Computed values

Task: estimate the r2SCAN+SOC result for SrAg4Sb2 [R-3m].
Answer: density of states within about 0.2 eV of the Fermi level 0.127 states/eV per atom

Task: estimate the LDA result for HgY [Pm-3m].
Answer: density of states within about 0.2 eV of the Fermi level 1.223 states/eV per atom, mean Fermi velocity 3.115 10⁵ m/s, shear modulus (Hill average) 26.33 GPa, Young's modulus (Hill average) 71.28 GPa, elastic constant C11 100.3 GPa and elastic constant C12 71.53 GPa

Q: What does HSE06 give for HfNbMo₂ [Pm, monoclinic] (at the lattice parameters of TiNbMo₂)?
A: The density of states within about 0.2 eV of the Fermi level is 0.769 states/eV per atom and the mean Fermi velocity is 5.113 10⁵ m/s.

Q: What does r2SCAN+SOC give for Sr₂Fe₂OS₂Cl₂ [I4/mmm, tetragonal] (+1% uniaxial deformation along [001])?
A: The density of states within about 0.2 eV of the Fermi level is 0.322 states/eV per atom, the largest spin moment on one atom is 3.574 μB and the largest orbital moment on one atom, in size is 0.041 μB.

Q: What does PBEsol give for Sc2TiN [Immm] (on the lattice of Sc2ZrN)?
A: The density of states within about 0.2 eV of the Fermi level is 0.933 states/eV per atom, the mean Fermi velocity is 2.112 10⁵ m/s, the Drude plasma energy (mean over directions) is 2.834 eV and the resistivity times mean free path, ρλ (mean over directions) is 14.95 10⁻¹⁶ Ω m².

Q: What does LDA give for CoPdGe4 [R-3m] (-2% biaxial strain in the (0001) plane)?
A: The density of states within about 0.2 eV of the Fermi level is 0.373 states/eV per atom.

Task: estimate the LDA result for GeP [R3̄m, rhombohedral].
Answer: density of states within about 0.2 eV of the Fermi level 0.076 states/eV per atom

Q: What does v2-sregTM give for HfNbTa2C4 [P2/m]?
A: The density of states within about 0.2 eV of the Fermi level is 0.324 states/eV per atom.